Simulation summary

fluorite-type CoSi<sub>2</sub>(111), 9.2 Å film
functional: WC
density of electronic states g(E) within roughly 0.2 eV on either side of the Fermi level: 0.647 states/eV per atom

PtTe [R-3m]
functional: DFT-r2SCAN
density of electronic states g(E) within roughly 0.2 eV on either side of the Fermi level: 0.458 states/eV per atom
mean carrier speed at the Fermi energy: 8.557 10⁵ m/s

fluorite-type PtAl2 [Fm-3m], (111) surface, 6.8 Å film
functional: DFT-PBEsol
density of electronic states g(E) within roughly 0.2 eV on either side of the Fermi level: 0.444 states/eV per atom

WC-type NbN(11-20), 5.9 Å film
functional: DFT-PBE
density of electronic states g(E) within roughly 0.2 eV on either side of the Fermi level: 0.616 states/eV per atom